## Ge2NiSr (space group Cmmm, No. 65)
HSE06 results
remark: doubtful: it includes the strain energy of another functional's geometry
formation energy: -0.49 eV/atom

## Ag2In3SnZr2 (space group Fmmm, No. 69)
MS-PBEl results
remark: doubtful: it includes the strain energy of another functional's geometry
formation energy: -0.35 eV/atom

## Ru8V (space group I4/mmm, No. 139)
MACE-MPA-0 (machine-learned potential) results
formation energy: 0.04 eV/atom

## ordered Cu2ZnSiS3Te0.5Se0.5 (space group Pm, No. 6)
vdW-DF results
remark: doubtful: it includes the strain energy of another functional's geometry
formation energy: -0.47 eV/atom

## CuGa5Pd6 (space group P2/m, No. 10)
HSE06 results
remark: doubtful: it includes the strain energy of another functional's geometry
formation energy: -0.71 eV/atom

## As2MnSc6 (space group P-62m, No. 189)
PET-OMat-S (machine-learned potential) results
formation energy: -0.70 eV/atom

## Ba2O6OsRh (space group R-3, No. 148)
PBEsol results
formation energy: -1.79 eV/atom

## Bi2CdSn (space group I-42d, No. 122)
r²SCAN+SOC results
remark: doubtful: it includes the strain energy of another functional's geometry
formation energy: 0.05 eV/atom

## ordered ScIn0.8Ga0.2 (space group P4/mmm, No. 123)
LDA results
remark: doubtful: it includes the strain energy of another functional's geometry
formation energy: -0.55 eV/atom

## Ga2SiV5 (space group I4/mcm, No. 140)
HSE06 results
formation energy: -0.37 eV/atom

## AsClSe (space group C2/m, No. 12), nanosheet, 1 ML
LDA results
remark: doubtful: it includes the strain energy of another functional's geometry
formation energy: -0.40 eV/atom

## ordered In0.75Al0.25P0.5Sb0.5 (space group Amm2, No. 38)
PET-OMat-S+D3(BJ) (machine-learned potential) results
formation energy: -0.10 eV/atom

## Ca4Cu2OS5 (space group C2/m, No. 12)
PBEsol results
formation energy: -1.55 eV/atom

## ordered Mg0.5Cd0.5S0.5Se0.5 (space group Cm, No. 8)
PBEsol results
formation energy: -0.95 eV/atom

## Ag5Cu (space group Cm, No. 8)
PBEsol results
formation energy: 0.06 eV/atom

## NbS8TaVW (space group Pmm2, No. 25)
rVV10 results
formation energy: -1.05 eV/atom